Simulation summary

Calculations on the reaction SiH3CH3(g) → SiH2CH3* + H* (dissociative adsorption) at the two atoms of one dimer (bare Ge and bare Ge) on otherwise H-covered Ge(001)-2×1 (2.56 nm² cell) with r²SCAN+rVV10 yield a transition-state interatomic distance of the Si–Ge bond made in the reaction of 2.83 Å, a transition-state interatomic distance of the H–Ge bond made in the reaction of 1.66 Å, a TS bond length of the Si–H bond that is cleaved of 1.77 Å and a νi(TS), lower bound of 219 cm-1.

With r²SCAN+rVV10, we obtain for the reaction Si2H6(g) → SiH3* + SiH3* (dissociative adsorption; the two halves go to neighbouring atoms of two dimers in one row) at whichever two nearby dimer atoms give the lowest path (bare Ge and bare Ge) on clean Si(001)-(2×1) surface with Ge as the topmost atomic layer (surface cell area 2.36 nm²) a TS bond distance Si-Ge, shorter of the two bonds formed in the reaction of 2.52 Å, a TS bond distance Si-Ge, longer of the two bonds formed in the reaction of 2.72 Å, a transition-state interatomic distance of the Si–Si bond broken in the reaction of 2.46 Å and a νi(TS), lower bound of 119 cm-1.

Calculations on the reaction SiH2Cl2(g) → SiH2Cl* + Cl* (dissociative adsorption; SiH2Cl goes to the Ge atom and Cl to the Si atom) at the two atoms of one dimer (bare Si and bare Ge) on H-terminated Si0.75Ge0.25(001)-(2×1) apart from the reaction site, pseudomorphically strained to Si (−1.0%) (surface cell area 2.36 nm²) with r²SCAN+rVV10 (remark: one random arrangement of the alloy) yield a transition-state interatomic distance of the Si–Ge bond made in the reaction of 2.84 Å, a transition-state interatomic distance of the Cl–Si bond made in the reaction of 2.33 Å, a TS bond length of the Si–Cl bond that is cleaved of 2.22 Å and a νi(TS), lower bound of 63 cm-1.